rev-vdW-DF2//r2SCAN+rVV10 predicts that the reaction SiCl2(g) + Cl* → SiCl3* (insertion in a surface bond) at a surface Si atom on Cl-covered Si0.75Ge0.25(001)-2×1, strained to the lattice of Si (−1.0%) (2.36 nm² cell) (remark: not checked against measurements; one random arrangement of the alloy) has an activation energy with respect to the adsorbed reactant of 0.33 eV, a ΔETS with reactants at infinite separation as reference of 0.09 eV, an Ea,rev of 1.44 eV and an overall energy barrier (largest rise from any state to a later one) of 0.33 eV.

CCSD(T)//ωB97X-D3(BJ) predicts that the gas-phase ion-pair formation e⁻ + n-C4H10 → C2H5⁺ + C2H5⁻ + e⁻ (parent molecule: butane) (remark: not checked against measurements) has a reaction threshold energy from thermochemistry at 0 K of 12.02 eV.

r2SCAN+rVV10//rev-vdW-DF2 predicts that the reaction SiClF* → SiF* + Cl* on Si-terminated NiSi2(111) (remark: not checked against measurements) has an energy of reaction with all species adsorbed separately of -0.13 eV.

rev-vdW-DF2 predicts that an ordered monolayer of the thiol C11H24S (R-SH → RS* + ½ H2, R = undecyl) on clean copper (111) surface (5.21 × 10¹⁴ molecules/cm², 2 per cell) (remark: without the metal adatoms that real thiolates bind) has a count of tail torsion angles in the gauche state of 0 per cell, an avg. no. of bonds to substrate of 3 per molecule and an average S–Cu bond length (molecule–surface) of 2.41 Å.

ωB97M-V/SMD//B3LYP-D4 predicts that the aqueous reaction H4F2O3Si3 (SMILES F[Si]1(F)O[SiH2]O[SiH2]O1) + H2O → SiF2(OH)(OSiH2OSiH2OH) (1 M undissociated species in pure water, implicit solvent only) (remark: checked against only a few measurements) has a reaction Gibbs energy ΔrG at 25 °C of 3.9 kJ/mol and an electronic energy change of the reaction of -21.5 kJ/mol.

LAK on r2SCAN geometries predicts that an In atom (bonded to 5 O; to 6 O without the defect; 2.83 Å from the defect) at interstitial H (charge -1; as H on metal; nearest metals In at 1.9 Å, In at 1.9 Å, In at 2.8 Å, Zn at 3.0 Å and Zn at 3.2 Å) in amorphous In-Ga-Zn-O (In:Ga:Zn = 5:1:6) (remark: such values missed their lab check, which had only other elements; a learned potential made the glass; usually not the lowest form at this charge) has a ¹¹⁵In nuclear quadrupole coupling constant (C_Q) of 238 MHz.

PBE0-D3(BJ)//ωB97X-D3(BJ) predicts that the gas-phase dissociative ionization e⁻ + SiCl2(thf) → SiCl(thf) + Cl⁺ + 2 e⁻ (thf: tetrahydrofuran) (remark: not checked against measurements) has a reaction threshold energy from thermochemistry at 0 K of 17.35 eV.

HSE06 on r2SCAN+rVV10 geometries gives tetragonal (P42/nmc) Hf0.5Zr0.5O2 with uncompensated O vacancies on 1.56% of the O sites (film constrained in plane to the (111) net of the polar phase, biaxially strained by -2%, own lowest-energy orientation, alloy modeled by one Hf16Zr16O63 SQS) (remark: not checked against measurements; the tetragonal cell is distorted, and is tetragonal only on average) a calculated bandgap (counting any defect levels) of 2.26 eV.

r2SCAN-D4//ωB97X-D3(BJ) predicts that the gas-phase dissociative ionization e⁻ + MoCl2(PMe3)2 → MoCl2(PMe3)⁺ + PMe3 + 2 e⁻ (remark: not checked against measurements; a ground state's spin is unsure) has a reaction threshold energy from thermochemistry at 0 K of 8.12 eV.

LAK on r2SCAN geometries predicts that an O atom (bonded to 3 Ga; 3.79 Å from the defect) (the 2nd highest in coupling of 3 such) at interstitial H (charge -1; as a hydroxyl; nearest metals Ga at 2.4 Å, In at 2.4 Å, Ga at 2.6 Å, Ga at 2.7 Å and Ga at 3.3 Å) in amorphous In-Ga-Zn-O (In:Ga:Zn = 1:4:1) (remark: such values missed their lab check; a learned potential made the glass; metals trap two of the electrons, and in HSE06 such forms are almost never as stable as charge +1; includes a lasting rearrangement of the glass) has a NQCC C_Q for ¹⁷O of 4.76 MHz.

r²SCAN gives interstitial Mo in CuAu-ordered GaAlAs2 (P-4m2) (an ordered alloy) a Bader charge on Mo for defect charge state q = +2 of 0.47 e, a Bader charge on Mo for defect charge state q = +1 of 0.25 e and a Bader charge on Mo for defect charge state q = 0 of 0.06 e.

ωB97M-V//ωB97X-D3(BJ) gives the product complex of the gas-phase silylation Rh(EtCp)(CO)2 + SiH4 → Rh(SiH3)(CO)2 + EtCpH (singlet; EtCpH: 1-ethylcyclopentadiene) (remark: not checked against measurements) an enthalpy minus the summed enthalpies of the isolated reactants, all at 298 K of 23.3 kJ/mol.

rev-vdW-DF2 on r2SCAN+rVV10 geometries gives single tantalum adatom on suspended monolayer SnS2 (1T polytype) without defects (remark: not checked against measurements; may not be converged; a trap on the path costs more to leave) a through-sheet diffusion barrier from where the atom lands of 1.55 eV.

r²SCAN predicts that fluorine interstitial at the coincident-site interface joining RuAl(110) to the Ti-terminated TiN(111) face (most favorable segregation site, 1 solute per 1.64 nm², supercell with 13:21 surface cells, rotation angle 11.3°, in-plane strains in TiN of 1.7% and -1.2%) (remark: an idealized interface, with no sites tried inside the TiN) has a shortest F–Al interatomic distance involving the solute of 1.98 Å, a shortest F–Ti interatomic distance involving the solute of 2.02 Å, a shortest F–Ru interatomic distance involving the solute of 2.27 Å, a shortest F–N interatomic distance involving the solute of 2.65 Å, a net atomic charge of the F solute (Bader) of -0.91 e and a local magnetic moment of the F solute from Hirshfeld analysis of 0.00 μB.

HSE gives H interstitial defect in amorphous InGaZnO4, cooling rate = 3 K/ps (mean of 4 sites, each with 2 Zn nearest neighbours) (remark: a learned potential made the glass; not checked against measurements; in r2SCAN it would probably ionise first at some sites) an Ea,min of a single metal-to-metal H hop, q = -1 of 0.70 eV.

ωB97M-V//ωB97X-D3(BJ) predicts that the gas-phase dissociation RhCp(C2Me2)⁻ → RhCp⁻ + MeC≡CMe (C2Me2: 2-butyne) (remark: not checked against measurements) has a D(0 K) of 2.49 eV.

LAK on r2SCAN geometries predicts that a Zn atom (bonded to 4 O; 3.97 Å from the defect) at interstitial H (charge -1; as a hydroxyl; nearest metals In at 2.5 Å, Zn at 2.7 Å, Zn at 2.7 Å, Zn at 2.7 Å and Zn at 2.7 Å) in amorphous In-Ga-Zn-O (In:Ga:Zn = 1:1:4) (remark: such values missed their lab check; a learned potential made the glass; metals trap two of the electrons, and in HSE06 such forms are almost never as stable as charge +1; includes a lasting rearrangement of the glass) has a ⁶⁷Zn quadrupole coupling constant (C_Q) of -23.1 MHz.

LAK + Boltzmann transport with a constant mean free path predicts that hexagonal PbTaSe2 (P-6m2) (r2SCAN-optimized geometry) (remark: the same calculation in r2SCAN missed its lab check; the lattice has imaginary phonons at 295 K in one or more functionals; so anisotropic that a polycrystal's value can lie far from the mean) has a nH(295 K) from the magnitude of the mean Hall coefficient of 1.41 ×10²² cm⁻³ and a Hall mobility per nanometre of carrier mean free path (T = 295 K) of 2.28 cm² V⁻¹ s⁻¹.

r2SCAN+rVV10 gives the band of the antisymmetric deformation of GeH3 bonded to Si (4 modes per cell) at the reacting site after the step Ge2H6(g) → GeH3* + GeH3* (at the two atoms of one dimer (bare Si and bare Si)) on 2×1-reconstructed (001) face of Si0.25Ge0.75 otherwise covered with hydrogen (2.5 nm² surface cell) (remark: the product may have lower forms) a lowest harmonic frequency in the band of 875 cm-1 and a highest harmonic frequency in the band of 881 cm-1.

PBE0-D3(BJ)//ωB97X-D3(BJ) predicts that the gas-phase dissociative ionization e⁻ + Ru(allyl)I(CO)3 → Ru(allyl)I(CO)2⁺ + CO + 2 e⁻ (remark: not checked against measurements) has a reaction threshold energy from thermochemistry at 0 K of 9.32 eV.

PBE0-D3(BJ) predicts that the gas-phase reaction GaF3(OMe2) → GaF3 + Me2O has a Ga-O bond length to the leaving ligand in the reactant of 1.998 Å, a total bond order to the leaving ligand (Wiberg-Mayer analysis) of 0.37, a relaxed force constant of the cleaved bond, before cleavage of 125 N/m, an atoms-in-molecules (AIM) charge on the leaving ligand in the reactant of 0.11 e and a vertical bond dissociation energy, electronic energy only of 152 kJ/mol.

PBEsol on r2SCAN+rVV10 geometries gives a short-circuited metal-insulator-metal stack (metal: Pt(001), insulator: wurtzite AlN(0001)) (8 cation planes in the film, lattice mismatch taken up by straining the fcc platinum, sharp-interface monodomain model) (remark: the same calculation in HSE06 missed its lab check) an electron barrier Φe at the interface with negative bound polarization charge of 2.94 eV, a Φn (P pointing toward the interface) of 3.08 eV, an EF − EV at the interface that the polarisation points away from of 1.28 eV and a hole Schottky barrier height with polarization pointing toward the interface of 1.14 eV.

r2SCAN+rVV10 predicts that InCl3 adsorbed on bare C54-TiSi2(001) (coverage 0.64 per nm², intact) (remark: partly dissociated, with a bond stretched by over 18%; the thin slab distorts; the surface is metastable, as it has a lower form; at best metastable, as a reacted form is lower in r2SCAN+rVV10) has an E_def,surf of 0.41 eV, a molecular deformation energy on adsorption of 3.26 eV, an adsorbate-slab interaction energy, excluding deformation energies of -7.44 eV, a nonlocal dispersion component of E_ads of -0.43 eV, a zero-point vibrational energy difference upon adsorption of 0.01 eV and a maximum harmonic frequency of the adsorbate of 354 cm-1.

HSE06 on r2SCAN geometries gives an O atom (bonded to 1 In and 2 Ga; 3.66 Å from the defect) at an O vacancy (charge 0; the missing O was bonded to 3 In; nearest metals In at 1.8 Å, In at 2.0 Å, In at 2.0 Å, Ga at 3.2 Å and In at 3.6 Å) in amorphous InGaO_x (In/Ga = 1/1) (remark: such values missed their lab check; a learned potential made the glass) a NQCC C_Q for ¹⁷O of 5.05 MHz.

B2GP-PLYP-D3(BJ)//ωB97X-D3(BJ) gives dissociative attachment of an electron to an isolated Ir(OAc) molecule yielding OAc⁻ and atomic Ir (remark: not checked against measurements; a ground state's spin is unsure) a reaction threshold energy from thermochemistry at 0 K of -0.10 eV.

transition-state theory on ωB97M-V//r2SCAN+rVV10 with a CCSD(T) cluster correction gives the reaction N-Si(SiCl3)Cl2* + H → N-Si(SiCl3)Cl* + HCl (ligand's removal by a hydrogen atom; following N-H* + Si2Cl6 → N-Si(SiCl3)Cl2* + HCl; the grafted Si is bonded to one NH of the surface; SiCl3 = trichlorosilyl) on β-Si3N4(0001) with 6.0 surface NH2 and 6.0 surface NH species per square nanometre (1.50 nm² supercell) (remark: not checked against measurements) a log rate (base 10, s⁻¹ per free site) with the gas at 1 Torr as the initial state, at 100 °C of -6.0, a log rate (base 10, s⁻¹ per free site) with the gas at 1 Torr as the initial state, at 200 °C of -3.6, a log rate (base 10, s⁻¹ per free site) with the gas at 1 Torr as the initial state, at 300 °C of -2.0 and a log rate (base 10, s⁻¹ per free site) with the gas at 1 Torr as the initial state, at 400 °C of -0.9.

HSE gives oxygen-vacancy–hydrogen complex near the interface of an amorphous HfO2 film on amorphous InGaZn4O7 (a-InGaZn4O7 side of interface 2, d = 0.9 Å) (remark: one site in one model; the passivant doesn't stay bonded at the defect) a net spin magnetic moment in charge state +1 of 0.00 μB, a d_min of the H atom (bond to O, q = +1) of 0.984 Å and an intrinsic atomic orbital (IAO) partial charge of H in charge state +1 of 0.37 e.

scalar-relativistic PBE0 predicts that the Li–Te pair (neutral atoms, isolated) (head-on approach along the lowest potential curve found, at the stated c.m. energy) (remark: not checked against measurements) has a distance of closest approach at 1 eV of 1.712 Å, a distance of closest approach at 3 eV of 1.578 Å, a distance of closest approach at 10 eV of 1.331 Å, a distance of closest approach at 30 eV of 1.045 Å, a distance of closest approach at 100 eV of 0.765 Å and a distance of closest approach at 300 eV of 0.542 Å.

HSE06 on r2SCAN geometries predicts that an In atom (bonded to 4 O; to 5 O without the defect; 2.61 Å from the defect) at an O vacancy holding one H (charge +1; as H on metal; the missing O was bonded to 3 In and 1 Zn; nearest metals Zn at 2.1 Å, In at 2.1 Å, In at 2.6 Å, In at 3.1 Å and In at 3.2 Å) in amorphous InZnO_x (In/Zn = 1/2) (remark: such values missed their lab check, which had only other elements; a learned potential made the glass) has a ¹¹⁵In nuclear quadrupole coupling constant (C_Q) of 321 MHz.

r2SCAN ΔSCF gives the complex formed by aluminum replacing gallium and a gallium self-interstitial (Al_Ga–Ga_i) in β-Ga2O3 (charge +1, on the Ga site with 4 O at 1.84 to 1.87 Å, atom: O with 1 Al at 1.72 Å and 2 Ga at 1.85 to 1.92 Å, 1.7 Å from the defect) (remark: such values missed their lab check) an O 1s BE shift referenced to the same crystallographic site in the pristine host of 0.43 eV, an O 1s BE shift referenced to the mean over O sites in the pristine host of 0.55 eV, an initial-state contribution to the O 1s core-level shift relative to the same site in the perfect crystal of 0.16 eV and a core-hole screening component of the oxygen 1s XPS chemical shift vs. the same crystallographic site in the defect-free crystal of 0.27 eV.

LAK on r2SCAN geometries gives an O atom (bonded to 3 In; 3.31 Å from the defect) at interstitial H (charge -1; as a hydroxyl; nearest metals Ga at 2.5 Å, In at 2.8 Å, Zn at 2.8 Å, Zn at 3.2 Å and Ga at 3.3 Å) in amorphous In-Ga-Zn-O (In:Ga:Zn = 3:1:2) (remark: such values missed their lab check; a learned potential made the glass; it may ionize in a larger cell; metals trap two of the electrons, and in HSE06 such forms are almost never as stable as charge +1) a NQCC C_Q for ¹⁷O of 3.83 MHz.

r2SCAN+rVV10 gives an O atom (in C5HF6O2; bonded to C, and to Zr of the surface; one of 2 alike) of reacted hexafluoroacetylacetone (enol) (split into C5HF6O2 (on Zr) and H (on O)) on clean (-111)-oriented monoclinic ZrO2 surface (adsorbate coverage of 0.75 per nm²) (remark: other products may be lower) an oxygen–carbon bond length of 1.26 Å, an adsorbate–surface O–Zr bond length of 2.28 Å and a height h above the top non-H atom of the adsorbate-free slab of 0.6 Å.